crystal & symmetry & method & result \\
\hline
TmRh4B4 & P42/nmc & r2SCAN & states at the Fermi level per eV per atom of its element (Tm 5d) 0.54; states at the Fermi level per eV per atom of its element (Rh 4d) 0.54; states at the Fermi level per eV per atom of its element (B 2p) 0.26 \\
YZrCu$_2$Ga$_2$ & P$\bar{6}$m2, hexagonal & r2SCAN & states at the Fermi level per eV per atom of its element (Y 4d) 0.67; states at the Fermi level per eV per atom of its element (Zr 4d) 0.78; states at the Fermi level per eV per atom of its element (Cu 3d) 0.085; states at the Fermi level per eV per atom of its element (Ga 4s) 0.010; states at the Fermi level per eV per atom of its element (Ga 4p) 0.19 \\
Sr$_6$Au$_5$ & Immm, orthorhombic & r2SCAN & states at the Fermi level per eV per atom of its element (Sr 4d) 0.87; states at the Fermi level per eV per atom of its element (Au 5d) 0.046 \\
LaGa$_2$Al$_2$ & I4/mmm, tetragonal & r2SCAN & states at the Fermi level per eV per atom of its element (La 5d) 0.70; states at the Fermi level per eV per atom of its element (La 4f) 0.16; states at the Fermi level per eV per atom of its element (Ga 4s) 0.11; states at the Fermi level per eV per atom of its element (Ga 4p) 0.31; states at the Fermi level per eV per atom of its element (Al 3p) 0.16 \\
ScRhSb & Pnma, orthorhombic & r2SCAN & states at the Fermi level per eV per atom of its element (Sc 3d) 0.50; states at the Fermi level per eV per atom of its element (Rh 4d) 0.43; states at the Fermi level per eV per atom of its element (Sb 5s) 0.013; states at the Fermi level per eV per atom of its element (Sb 5p) 0.26 \\
Ag$_3$ZnIn & P$\bar{1}$, triclinic & r2SCAN & states at the Fermi level per eV per atom of its element (Ag 4d) 0.036; states at the Fermi level per eV per atom of its element (Zn 3d) 0.004; states at the Fermi level per eV per atom of its element (In 5s) 0.095; states at the Fermi level per eV per atom of its element (In 5p) 0.37 \\
Zr$_5$TiIn$_6$ & Immm, orthorhombic & r2SCAN & states at the Fermi level per eV per atom of its element (Zr 4d) 0.88; states at the Fermi level per eV per atom of its element (Ti 3d) 0.98; states at the Fermi level per eV per atom of its element (In 5s) 0.024; states at the Fermi level per eV per atom of its element (In 5p) 0.17 \\
L12 UTl$_3$ & - & r2SCAN & states at the Fermi level per eV per atom of its element (U 6d) 0.64; states at the Fermi level per eV per atom of its element (U 5f) 0.72; states at the Fermi level per eV per atom of its element (Tl 6s) 0.074; states at the Fermi level per eV per atom of its element (Tl 6p) 0.27 \\